At the harmonic transition-state theory on rev-vdW-DF2 level, the reaction SiH4* + F* → SiH3* + HF* on Si-terminated PtSi(011) (axes b < a < c) precovered with 5.1 F per nm² (1.58 nm² cell) (remark: this method missed its lab check on clean surfaces' barriers; it may split as it lands; the surface itself rearranges; the barrier may be too high, as the path starts above the reactants' lowest state) shows a log10 of the forward rate coefficient in s⁻¹ per surface site at 200 °C, for unit coverages of the reactants of -8.0, a log10 of the forward rate coefficient in s⁻¹ per surface site at 300 °C, for unit coverages of the reactants of -4.5 and a log10 of the forward rate coefficient in s⁻¹ per surface site at 400 °C, for unit coverages of the reactants of -2.1.
At the harmonic transition-state theory on rev-vdW-DF2 level, the reaction CCHCHCHCHC* → 2 CHCHC* on Si-terminated Mo5Si3(110) (remark: this method missed its lab check on barriers) shows a log10 of the forward rate constant in s⁻¹ at 200 °C of -2.3, a log10 of the forward rate constant in s⁻¹ at 300 °C of 0.4, a log10 of the forward rate constant in s⁻¹ at 400 °C of 2.3 and a log10 kb (s⁻¹ per site, unit coverages) at 300 °C of 4.8.